| formula | case | method | remark | thermochemical threshold energy at 0 K [eV] |
|---|---|---|---|---|
| dissociative electron attachment to gas-phase BClBr yielding BCl⁻ + Br | - | CCSD(T)//ωB97X-D3(BJ) | not checked against measurements | 2.64 |
| gas-phase dissociative electron attachment e⁻ + Hf(vinyl)Cl3 → HfCl3⁻ + C2H3 | - | CCSD(T)//ωB97X-D3(BJ) | not checked against measurements | 2.27 |
| the gas-phase dissociative ionization e⁻ + CHCl → CH + Cl⁺ + 2 e⁻ | - | CCSD(T)//ωB97X-D3(BJ) | a ground state's spin is unsure; spin-contaminated | 16.84 |
| the gas-phase dissociative electron attachment e⁻ + RhI3 → RhI2⁻ + I | - | ωB97M-V//ωB97X-D3(BJ) | not checked against measurements; unsure, as CCSD(T) disagrees; includes a large, rough spin-orbit shift; a ground state's spin is unsure | -2.32 |
| gas-phase W(CO)$_5$⁺ production via e⁻ + W(CO)$_5$(N$_2$) → W(CO)$_5$⁺ + N$_2$ + 2e⁻ | - | r2SCAN-D4//ωB97X-D3(BJ) | not checked against measurements | 9.66 |
| gas-phase ion-pair formation e⁻ + Ir(MeCp)(CO) → Ir(MeCp)⁻ + CO⁺ + e⁻ | - | B2GP-PLYP-D3(BJ)//ωB97X-D3(BJ) | not checked against measurements; a ground state's spin is unsure | 16.07 |
| gas-phase dissociative electron attachment e⁻ + tBuNHNH2 → tBu⁻ + N2H3 | parent molecule: tert-butylhydrazine | ωB97M-V//ωB97X-D3(BJ) | not checked against measurements | 2.86 |
| gas-phase electron-impact dissociative ionization RuH(CO)$_4$ + e⁻ → CO⁺ + RuH(CO)$_3$ + 2e⁻ | - | ωB97M-V//ωB97X-D3(BJ) | not checked against measurements | 15.47 |
| dissociative ionization of gas-phase SiFBr$_2$ by electron impact to give SiBr$_2$⁺ + F + 2e⁻ | - | CCSD(T)//ωB97X-D3(BJ) | not checked against measurements | 13.89 |
| gas-phase dissociative ionization e⁻ + SiMe2(NiPr2) → SiMe(NiPr2)⁺ + CH3 + 2 e⁻ | - | PBE0-D3(BJ)//ωB97X-D3(BJ) | not checked against measurements | 9.21 |
| formation of the WOS⁺/S⁻ ion pair in electron collisions with free WOS$_2$ molecules | - | PBE0-D3(BJ)//ωB97X-D3(BJ) | not checked against measurements | 10.92 |
| gas-phase dissociative ionization e⁻ + SiH3(nPr) → SiH3 + nPr⁺ (rearranged) + 2 e⁻ | - | r2SCAN-D4//ωB97X-D3(BJ) | not checked against measurements | 10.51 |
| reaction Mo(C$_2$H$_4$)(CO)$_3$(g) + e⁻ → Mo(C$_2$H$_4$)(CO)$_2$⁻(g) + CO(g) | - | r2SCAN-D4//ωB97X-D3(BJ) | not checked against measurements | 1.00 |
| the gas-phase ion-pair formation e⁻ + PH2 → PH⁺ + H⁻ + e⁻ | - | B2GP-PLYP-D3(BJ)//ωB97X-D3(BJ) | not checked against measurements | 12.74 |
| gas-phase dissociative electron attachment e⁻ + n-C3F7OCF=CF2 → CF3CF2CFOCFCF2 + F⁻ | parent molecule: perfluoro(propyl vinyl ether) | ωB97M-V//ωB97X-D3(BJ) | not checked against measurements | 1.86 |
| gas-phase ion-pair formation e⁻ + GaMe2(NiPr2) → GaMe2⁻ + NiPr2⁺ (rearranged) + e⁻ | - | B2GP-PLYP-D3(BJ)//ωB97X-D3(BJ) | not checked against measurements | 7.56 |
| gas-phase dissociative ionization e⁻ + AsH2(OtBu) → AsH2 + OtBu⁺ (rearranged) + 2 e⁻ | - | r2SCAN-D4//ωB97X-D3(BJ) | not checked against measurements | 8.51 |
| gas-phase ion-pair formation e⁻ + SnMe(SiH3) → Sn(SiH3)⁺ + CH3⁻ + e⁻ | - | B2GP-PLYP-D3(BJ)//ωB97X-D3(BJ) | not checked against measurements | 9.38 |
| formation of the ZnF⁺/H⁻ ion pair in electron collisions with free ZnHF molecules | - | CCSD(T)//ωB97X-D3(BJ) | not checked against measurements | 12.10 |
| the gas-phase ion-pair formation e⁻ + FeOF2 → FeOF⁺ + F⁻ + e⁻ | - | r2SCAN-D4//ωB97X-D3(BJ) | not checked against measurements; a ground state's spin is unsure | 11.09 |
| gas-phase dissociative electron attachment e⁻ + GeH2Ph → GeH2⁻ + Ph | - | ωB97M-V//ωB97X-D3(BJ) | not checked against measurements | 1.57 |
| gas-phase dissociative ionization e⁻ + V(O)Me → VO⁺ + CH3 + 2 e⁻ | - | ωB97M-V//ωB97X-D3(BJ) | not checked against measurements | 9.61 |
| reaction WOF$_4$(AsH$_3$)(g) + e⁻ → WOF$_4$⁻(g) + AsH$_3$(g) | - | r2SCAN-D4//ωB97X-D3(BJ) | not checked against measurements | -1.71 |
| dissociative electron attachment to gas-phase IrH(PF$_3$)$_2$ yielding Ir(PF$_3$)$_2$⁻ + H | - | r2SCAN-D4//ωB97X-D3(BJ) | not checked against measurements | 0.45 |